{"formula": "NiCp(NO) adsorbed on Al/Ni-terminated NiAl(110) precovered with 22.4 Ni per nm²", "case": "surface cell area 0.94 nm²", "xc": "rev-vdW-DF2", "remark": "this method missed its lab check on clean surfaces; the surface itself rearranges; the layer rearranges into a higher form than its reference, and a lower one may exist; an adsorbed state may be short-lived", "adsorption energy (negative if bound) [eV]": -3.51}
{"formula": "Al(CH3CH(CH2)CH3)2Cl adsorbed on Al/Cu-terminated θ-CuAl2(101)", "xc": "RPBE//rev-vdW-DF2", "remark": "the same calculation in rev-vdW-DF2 missed its lab check", "adsorption energy (negative if bound) [eV]": -0.22, "formation energy (against Al(s), CH4(g), HCl(g) and H2(g)) [eV]": 5.03}
{"formula": "XeF₂ on the bare In₀.₅Ga₀.₅As(110) surface", "case": "not dissociated, surface concentration 0.69E14 cm-2", "xc": "rev-vdW-DF2//r²SCAN+rVV10", "remark": "the same calculation in r2SCAN+rVV10 missed its lab check; the alloy is an ordered stand-in; at best metastable, as a reacted form is lower in r2SCAN+rVV10", "adsorption energy (negative if bound) [eV]": -0.55}
{"formula": "CH4 adsorbed on Si-terminated IrSi(011) (axes b < a < c) precovered with 8.9 CH3 per nm²", "case": "surface cell area 1.57 nm²", "xc": "rev-vdW-DF2", "remark": "this method missed its lab check on clean surfaces; the layer rearranges into a lower form than its reference", "adsorption energy (negative if bound) [eV]": -0.13, "change in adsorption energy from the clean surface (positive if weaker) [eV]": 0.02}